DFT results

With DD-RSH-CAM, we obtain for Li_{In} in tetragonal InAlP2 (P-4m2) (remark: a further charge may be stable) a minimum stable charge state of -2 e.
Calculations on Ca_{Ba} in tetragonal perovskite barium metatitanate with r²SCAN with HSE06 band edges (remark: the perfect host is probably unstable at 0 K) yield a minimum stable charge state of 0.00 e.
Calculations on Na on Cd's site in Mg3CdTe4 (P-43m) (an ordered alloy) with HSE06 (remark: a lower state may be missing; a further charge may be stable; not checked against measurements) yield a minimum stable charge state of -1 e.
With r²SCAN+rVV10 with HSE06 band edges, we obtain for Gd_{Mo} in 3R-moly disulfide (remark: a charge may not be stable; this method missed its lab check) a minimum stable charge state of -3 e.